When an Au monomer on Ir(111) is calculated with PBEsol (remark: the same calculation in r2SCAN+rVV10 missed its lab check on metal adatoms), the E_ads (vs. isolated atom, negative = bound) is -3.362 eV.

When a single Pd atom adsorbed on graphene is calculated with r2SCAN+rVV10 (remark: this method missed its lab check on metal adatoms), the E_ads (vs. isolated atom, negative = bound) is -1.513 eV.

We ran r2SCAN+rVV10 on a single Ru adatom on one layer of pseudomorphic Nb on Ta(110) (remark: this method missed its lab check on metal adatoms; the added element's arrangement is assumed) and found that its E_ads (vs. isolated atom, negative = bound) is -6.254 eV.

We ran r2SCAN+rVV10 on the Cu monomer on a monolayer of Re strained pseudomorphically to Ru(0001) (remark: this method missed its lab check on metal adatoms; the added element's arrangement is assumed) and found that its E_ads (vs. isolated atom, negative = bound) is -3.882 eV.

When a single W adatom on W(110) with 25% of the surface-layer atoms replaced by Sn is calculated with r2SCAN+rVV10 (remark: this method missed its lab check on metal adatoms; the added element's arrangement is assumed), the E_ads (vs. isolated atom, negative = bound) is -5.858 eV.

When a single Ru adatom on Cu(100) with a quarter monolayer of C is calculated with PBEsol (remark: the same calculation in r2SCAN+rVV10 missed its lab check on metal adatoms; the adatom is metastable, as it's lower once it enters or rearranges the surface; the added element's arrangement is assumed), the E_ads (vs. isolated atom, negative = bound) is -5.504 eV.

We ran RPBE on Ru on Co(0001)-supported pseudomorphic bilayer Cu (one adatom) (remark: the same calculation in r2SCAN+rVV10 missed its lab check on metal adatoms; the added element's arrangement is assumed) and found that its E_ads (vs. isolated atom, negative = bound) is -2.865 eV.

When a single Rh adatom on Rh(111) with Ir in a quarter of its top layer is calculated with r2SCAN+rVV10 (remark: this method missed its lab check on metal adatoms; the slab's magnetism may be an artefact; the added element's arrangement is assumed), the E_ads (vs. isolated atom, negative = bound) is -4.373 eV.

We ran RPBE on a single Ru adatom on the Mo_0.75Ir_0.25 top layer of Mo(110) (remark: the same calculation in r2SCAN+rVV10 missed its lab check on metal adatoms; the added element's arrangement is assumed) and found that its E_ads (vs. isolated atom, negative = bound) is -5.699 eV.

When an isolated Ag adatom on clean β-Mo2N(001) is calculated with r2SCAN+rVV10 (remark: this method missed its lab check on metal adatoms; the slab's magnetism may be an artefact), the E_ads (vs. isolated atom, negative = bound) is -2.832 eV.

When a single iron adatom on the hydrogen-terminated (111) surface of silicon (one hydrogen atom per top-layer atom) is calculated with HSE06+D3(BJ)//r2SCAN+rVV10 (remark: the same calculation in r2SCAN+rVV10 missed its lab check on metal adatoms; the adatom is metastable, as it's lower once it enters or rearranges the surface; it lies within the top layers, so is no ordinary adatom), the E_ads (vs. isolated atom, negative = bound) is -1.408 eV.

We ran RPBE on a single F adatom on the adsorbate-free Ti-terminated TiN(111) face (remark: not checked against measurements; the program warned about an electronic state; the slab's magnetism may be an artefact) and found that its E_ads (vs. isolated atom, negative = bound) is -5.946 eV.

When a lone W ad-atom directly on ZrN(100), with no layer in between is calculated with rev-vdW-DF2 (remark: the same calculation in r2SCAN+rVV10 missed its lab check on metal adatoms; the program warned about an electronic state), the E_ads (vs. isolated atom, negative = bound) is -4.605 eV.